{"formula": "TiF4 adsorbed on N/Ti-terminated TiN(100)", "xc": "optB88-vdW//rev-vdW-DF2", "remark": "the same calculation in rev-vdW-DF2 missed its lab check on binding energies", "adsorption free energy in the harmonic approximation at 200 °C and 10 Pa [eV]": -1.87, "adsorption free energy in the harmonic approximation at 300 °C and 10 Pa [eV]": -1.59, "adsorption free energy in the harmonic approximation at 400 °C and 10 Pa [eV]": -1.32}
{"formula": "zincblende SiGe", "case": "Cu interstitial, ordered alloy, lowest-energy configuration for each charge state", "xc": "HSE06", "remark": "not checked against measurements", "triply degenerate eigenvalue of the elastic dipole tensor (q = 0, > 0 for dilatation of the crystal) [eV]": 3.9}
{"formula": "a-SiO₂ (4.1 OH/nm²)", "case": "surface O atom (bonded to Si, and to Hf of the adsorbate; 0.4 Å below the adsorbate-free surface's top heavy atom) beside the adsorbed product of the step O-H* + O-Hf(NEtMe)3* → (O)2Hf(NEtMe)2* + HNEtMe (earlier: Hf(NEtMe)4 binds at O-H and loses NEtMe as HNEtMe), θ = 0.69 nm⁻²", "xc": "PBEsol ΔSCF on r2SCAN+rVV10 geometries", "remark": "its lab check passed, but had no case like this; one small patch, and a learned potential made the glass; the surface is metastable, as it has a lower form; the product may have lower forms", "BE(O 1s) relative to E_vac of the surface prior to adsorption (single-line experimental calibration) [eV]": 536.83, "O 1s binding energy shift relative to the substrate peak [eV]": -1.33}
{"formula": "Sb-for-Sn substitution in a freestanding monolayer of SnO", "xc": "r2SCAN+rVV10", "remark": "such values missed their lab check", "transition level ε(-1/-2) measured from the VBM [eV]": 3.16, "transition level ε(-1/-2) measured down from the CBM [eV]": 0.26, "ε(-1/-2) − E_vac [eV]": -2.69, "transition level ε(+1/-1) measured from the VBM [eV]": 2.26, "transition level ε(+1/-1) measured down from the CBM [eV]": 1.16, "ε(+1/-1) − E_vac [eV]": -3.59}
{"formula": "interstitial H in amorphous Ga-Zn oxide (Ga:Zn = 1:2)", "case": "156-atom sample no. 2, Fermi level at the conduction band minimum, against ½H2", "xc": "HISS", "remark": "a learned potential made the glass; not checked against measurements; includes a lasting rearrangement of the glass", "formation energy of a hydroxyl with two nearby trapped electrons at the most stable site in charge state -1 [eV]": 0.16}
{"formula": "gaseous Ni(OAc)⁻", "case": "triplet, anion of: (acetato)nickel", "xc": "ωB97X-D3(BJ)", "remark": "a ground state's spin is unsure", "shortest centre–ligand Ni–O bond distance [Å]": 2.267, "max. central atom-ligand distance d(Ni-O) [Å]": 2.282, "oxygen–nickel–oxygen angle [°]": 58}
{"formula": "exchange reaction Ir(acac)(CO)₂ (g) + SiCl₄ (g) → IrCl(CO)₂ (g) + SiCl₃OC(CH₃)(CHC(CH₃)(O)) (g)", "case": "acac: acetylacetonate", "xc": "transition-state theory with Eckart tunneling on PW6B95-D3(BJ)//ωB97X-D3(BJ)", "remark": "not checked against measurements", "log10 of the bimolecular rate constant in cm³/(molecule·s) at 100 °C (high-pressure limit)": -28.5, "log10 of the bimolecular rate constant in cm³/(molecule·s) at 200 °C (high-pressure limit)": -25.8, "log10 of the bimolecular rate constant in cm³/(molecule·s) at 300 °C (high-pressure limit)": -24.0, "log10 of the bimolecular rate constant in cm³/(molecule·s) at 400 °C (high-pressure limit)": -22.7}
{"formula": "(0001) surface of LaF₃", "case": "reaction La* + F* + Hdmae(g) → La(dmae)* + HF(g) (dmae = 2-dimethylaminoethoxide) at a top La atom (originally bonded to 9 F), surface unit cell of 1.33 nm²", "xc": "r2SCAN+rVV10", "remark": "not checked against measurements", "reaction energy of ligand uptake [eV]": -0.23}
{"formula": "a-HfO₂ (6.7 OH/nm²)", "case": "(cyclopentadienyl)tris(dimethylamido)hafnium adsorbed on a full inhibitor layer of butanethiol (bound by BuSH + OH* → C4H9S* + H2O; 3.3 per nm²), less one molecule per cell,, 1.19 nm² surface unit cell", "xc": "HSE06-D3(BJ)//r2SCAN+rVV10", "remark": "not checked against measurements; one patch of a glass that a learned potential made", "E_ads of the molecule (negative = bound) [eV]": -0.90}
{"formula": "Al3Ta", "sg": "I4/mmm", "case": "(103) surface, outer planes as cut: Al/Ta/Al/Al at depths of 0.0/0.6/1.1/1.7 Å, axes: 3.8 × 3.8 × 8.6 Å", "xc": "RPBE//rev-vdW-DF2", "remark": "not checked against measurements", "surface formation energy (at mid-range chemical potentials) [J/m^2]": 2.41}
{"formula": "C₄H₆NO₄⁻ dissolved in water", "case": "singlet, protonated at amine N; ligand, in any protonation state: L-aspartate", "xc": "ωB97M-V/SMD//B3LYP-D4 with 12 explicit outer waters", "average combined charge of the outer solvating waters in the intrinsic atomic orbital scheme [e]": -0.39}
{"formula": "gas-phase dissociative ionization e⁻ + tmeda → CH3NCH2CH2N(CH3)2 + CH3⁺ + 2 e⁻", "case": "parent molecule: tetramethylethylenediamine", "xc": "ωB97M-V//ωB97X-D3(BJ)", "thermodynamic threshold energy at 0 K [eV]": 12.99}
{"formula": "BN (boron nitride)", "sg": "F4̄3m, cubic", "case": "perfect a/2⟨110⟩ edge dislocation with a ⟨110⟩ line on {001}, 1/2⟨110⟩(001) slip system, line along ⟨110⟩, most stable core structure found, dipole array with a core–core distance of 11 Å", "xc": "r²SCAN", "remark": "not checked against measurements; the crystal between the cell's cores is strongly sheared", "mean line energy of the B and N cores, including core and elastic contributions [eV/Å]": 3.606, "prelogarithmic energy factor [eV/Å]": 1.559, "ΔV/L, averaged over the B and N cores [Å³/Å]": 2.8}
{"formula": "rutile cell of 16 TiO₂ formula units with 2 Ti replaced with Al and 1 O atom removed", "case": "(101) epilayer, -2% biaxial strain, most stable atomic arrangement identified, sp. gr. P1", "xc": "DD-PBE0 on r2SCAN+rVV10 geometries", "remark": "not checked against measurements; the rutile cell can't hold a distortion that may lower it; for one orientation of the dopants", "theoretical electronic band gap [eV]": 3.33}
{"formula": "pair of neutral Rh and Hf atoms in vacuum", "case": "positive sign corresponds to δ+ on Hf, lowest electronic state obtained", "xc": "scalar-relativistic r2SCAN", "net electric dipole at a pair distance of 0.35 Å [D]": 2.61, "net electric dipole at a pair distance of 0.4 Å [D]": 2.00, "net electric dipole at a pair distance of 0.45 Å [D]": -1.73, "net electric dipole at a pair distance of 0.5 Å [D]": 1.52, "net electric dipole at a pair distance of 0.6 Å [D]": 0.97, "net electric dipole at a pair distance of 0.7 Å [D]": 3.29}
{"formula": "cadmium-doped Hf₀.₅Zr₀.₅O₂, antipolar orthorhombic phase (Pbca), 3.12% of cation sites doped, 1.56% of oxygen sites vacant as compensation", "case": "stress-free, Zr₁₆Hf₁₅CdO₆₃ SQS supercell, one configuration", "xc": "HSE06 on r2SCAN+rVV10 geometries", "remark": "not checked against measurements", "E_HOMO − E_HOMO(polar Pca2_1 phase), anion-aligned [eV]": -0.12, "E_CBM − E_CBM(polar Pca21 phase), aligned at the anions [eV]": 0.11}